Computed values

1. hexagonal Zr4InAlN2 (P-6m2): r2SCAN ε2^inter(0.5 eV) 26, ε2^inter(0.75 eV) 23, ε2^inter(1 eV) 29, ε2^inter(1.25 eV) 25, ε2^inter(1.5 eV) 23, ε2^inter(2 eV) 20
2. monoclinic Mg5Zn (Cm): r2SCAN ε2^inter(0.5 eV) 127, ε2^inter(0.75 eV) 120, ε2^inter(1 eV) 80, ε2^inter(1.25 eV) 51, ε2^inter(1.5 eV) 30, ε2^inter(2 eV) 11
3. rhombohedral CaMg2Au4In (R-3m): r2SCAN ε2^inter(3 eV) 6.3, ε2^inter(5 eV) 4.0
4. TaW2 (Cmcm): r2SCAN ε2^inter(0.5 eV) 38, ε2^inter(0.75 eV) 39, ε2^inter(1 eV) 40, ε2^inter(1.25 eV) 33, ε2^inter(1.5 eV) 28, ε2^inter(2 eV) 22
5. monoclinic La6SbAs3P2 (C2/m): r2SCAN+rVV10 ε2^inter(3 eV) 8.8, ε2^inter(5 eV) 7.5
6. tetragonal BaNiPdSn2 (I-4m2): r2SCAN ε2^inter(3 eV) 7.3, ε2^inter(5 eV) 7.2
7. AgGa7 (Fm-3m): r2SCAN ε2^inter(3 eV) 5.6, ε2^inter(5 eV) 1.6
8. monoclinic Ca2Ir2Si2B (C2/m): r2SCAN ε2^inter(3 eV) 12, ε2^inter(5 eV) 8.1
9. tetragonal Ca6AgIn (I4/mmm): r2SCAN ε2^inter(3 eV) 3.8, ε2^inter(5 eV) 3.4
10. tetragonal La2Ru3PtGe4 (P-4m2): r2SCAN ε2^inter(0.5 eV) 39, ε2^inter(0.75 eV) 34, ε2^inter(1 eV) 23, ε2^inter(1.25 eV) 17, ε2^inter(1.5 eV) 15, ε2^inter(2 eV) 17
11. orthorhombic Zr3Sn (Cmcm): r2SCAN ε2^inter(0.5 eV) 71, ε2^inter(0.75 eV) 52, ε2^inter(1 eV) 39, ε2^inter(1.25 eV) 27, ε2^inter(1.5 eV) 23, ε2^inter(2 eV) 21
12. orthorhombic LaMgIn2 (Cmcm): r2SCAN ε2^inter(0.5 eV) 42, ε2^inter(0.75 eV) 34, ε2^inter(1 eV) 31, ε2^inter(1.25 eV) 33, ε2^inter(1.5 eV) 30, ε2^inter(2 eV) 22
13. monoclinic La6P3TeS2 (C2/m): r2SCAN+rVV10 ε2^inter(3 eV) 4.9, ε2^inter(5 eV) 7.6
14. orthorhombic Sr2PtAu (Amm2): r2SCAN ε2^inter(3 eV) 11, ε2^inter(5 eV) 4.3
15. tetragonal Ni7InP2 (I4/mmm): r2SCAN ε2^inter(3 eV) 9.2, ε2^inter(5 eV) 5.5
16. cubic SrPdAg4 (F-43m): r2SCAN ε2^inter(3 eV) 6.7, ε2^inter(5 eV) 4.8
17. tetragonal SrAu2Si2 (I4/mmm): r2SCAN ε2^inter(0.5 eV) 30, ε2^inter(0.75 eV) 22, ε2^inter(1 eV) 24, ε2^inter(1.25 eV) 26, ε2^inter(1.5 eV) 14, ε2^inter(2 eV) 8.7
18. monoclinic La2Rh2Cu (C2/c): r2SCAN ε2^inter(3 eV) 17, ε2^inter(5 eV) 8.6
19. tetragonal Ca2CuAu4Al3 (P-4m2): r2SCAN ε2^inter(0.5 eV) 95, ε2^inter(0.75 eV) 55, ε2^inter(1 eV) 32, ε2^inter(1.25 eV) 28, ε2^inter(1.5 eV) 23, ε2^inter(2 eV) 13
20. hexagonal MgAu2Al (P63/mmc): r2SCAN ε2^inter(3 eV) 7.5, ε2^inter(5 eV) 4.0
21. orthorhombic SrMg2Cu (Cmcm): r2SCAN ε2^inter(3 eV) 5.0, ε2^inter(5 eV) 2.4
22. tetragonal TaNb4Mo5 (P4/mmm): r2SCAN ε2^inter(3 eV) 21, ε2^inter(5 eV) 20
23. YRhPd2B (P4/mmm): r2SCAN ε2^inter(3 eV) 12, ε2^inter(5 eV) 7.9
24. Sc2PtAuGa4 (Amm2): r2SCAN ε2^inter(3 eV) 15, ε2^inter(5 eV) 8.6
25. Ca2LaYS4 (P2/m): r2SCAN ε2^inter(3 eV) 0.86, ε2^inter(5 eV) 3.2
26. tetragonal Ba2Ag3InSb4 (P-4m2): r2SCAN+rVV10 ε2^inter(3 eV) 14, ε2^inter(5 eV) 6.3
27. orthorhombic Sr2Pt2Ga (Immm): r2SCAN ε2^inter(0.5 eV) 64, ε2^inter(0.75 eV) 40, ε2^inter(1 eV) 23, ε2^inter(1.25 eV) 17, ε2^inter(1.5 eV) 14, ε2^inter(2 eV) 8.6
28. Ra2AmWO6 (Fm-3m): r2SCAN+U ε2^inter(3 eV) 0.01, ε2^inter(5 eV) 3.3
29. rhombohedral AcPtH2 (R-3m): r2SCAN ε2^inter(0.5 eV) 9.6, ε2^inter(0.75 eV) 12, ε2^inter(1 eV) 11, ε2^inter(1.25 eV) 10, ε2^inter(1.5 eV) 8.3, ε2^inter(2 eV) 3.5
30. monoclinic Sr2PtP (P21/m): r2SCAN+rVV10 ε2^inter(3 eV) 7.7, ε2^inter(5 eV) 5.4
31. MgZn2-type DyMg2: r2SCAN ε2^inter(3 eV) 10, ε2^inter(5 eV) 5.4
32. orthorhombic Hf2Rh5Pt (Pbam): r2SCAN ε2^inter(0.5 eV) 27, ε2^inter(0.75 eV) 33, ε2^inter(1 eV) 47, ε2^inter(1.25 eV) 39, ε2^inter(1.5 eV) 32, ε2^inter(2 eV) 14